Computed values

| formula | system | functional | remark | result |
|---|---|---|---|---|
| amorphous Si2N2O surface bearing 1.7 NH2 groups, 3.4 OH groups and 3.4 NH groups per square nanometer | etch step (*NH)(*O)SiF2 + HF(g) + H2O(g) → (*NH)SiF3 + *OH + H2O(g) (HF breaking the Si-O back bond, with H2O as the proton's relay; once the site has reacted with 1 HF), the Si atom with initial neighbours F 1.58 Å, F 1.60 Å, O 1.62 Å, N 1.68 Å, cleaving its 1.62 Å bond, 1.18 nm² slab cell | HSE06-D3(BJ)//r²SCAN+rVV10 | not checked against measurements; its edge-sharing tetrahedra may be unusually reactive; one patch of a glass that a learned potential made; one site of one small amorphous model; the surface is metastable, as it has a lower form | reaction energy (from the separated reactants to the separated products) -0.27 eV; reaction energy (from the separated reactants to the adsorbed products, before desorption) -0.72 eV |
| amorphous Si3N4 surface bearing 4.3 fluorine atoms and 4.3 NH groups per square nanometer | etch step (*N)2(*NH)SiF + CHF3(g) → (*N)2SiF2 + *NH(CHF2) (CHF3 breaking the Si-N back bond (to *NH)), at the silicon atom that originally has one 1.59 Å Si-F bond and 1.69, 1.80 and 1.84 Å Si-N bonds, losing the 1.69 Å bond, 1.16 nm² per cell | RPBE//r²SCAN+rVV10 | not checked against measurements; one patch of a glass that a learned potential made; one site of one small amorphous model; other bonds change too; the surface is metastable, as it has a lower form | reaction energy (from the separated reactants to the product, at the best site found) 2.44 eV |